Q: What does PBE+D3(BJ) give for neutral Se on the Mo site (Se_Mo) (site 1 of 4) in ordered MoS0.25Se1.75 (space group #6) (24-atom cell, from the pure elements)?
A: The E_form is 5.27 eV.

Q: What does PBE+rVV10L give for neutral P on the Mo site (P_Mo) in nickel molybdenum phosphide (NiMoP2) (space group #194) (32-atom cell, from the pure elements) (remark: doubtful: it includes the strain energy of another functional's geometry)?
A: The E_form is 3.55 eV.

Task: estimate the DFT-PBEsol result for a neutral H interstitial (H_i) in Zn2SiO4 phase II (28-atom cell, from the pure elements).
Answer: E_form 1.71 eV

Task: estimate the DFT-PBE result for a neutral O interstitial (O_i) in Y2PtZn intermetallic (space group #123) (32-atom cell, from the pure elements).
Answer: E_form -4.02 eV

Task: estimate the AM05 result for a neutral O vacancy (V_O) in Bi2O2Se (space group #139) (25-atom cell, from the pure elements) (remark: doubtful: it includes the strain energy of another functional's geometry).
Answer: E_form 3.24 eV

Q: What does LAK give for a neutral Al vacancy (site 1 of 2) in InAlAs2 (space group R3m) (32-atom cell, from the pure elements) (remark: doubtful: it includes the strain energy of another functional's geometry)?
A: The E_form is 4.14 eV.

Task: estimate the DFT-PBEsol result for a neutral Sb vacancy (V_Sb) in magnesium antimonide (Mg3Sb2) (space group #164) (under -1.5% of biaxial strain in the (0001) plane, 45-atom cell, Mg-rich) (remark: doubtful).
Answer: E_form 1.05 eV

Task: estimate the DFT-PBEsol result for a neutral N vacancy (V_N) in Zr3CN2 (space group #164) (24-atom cell, from the pure elements).
Answer: E_form 3.50 eV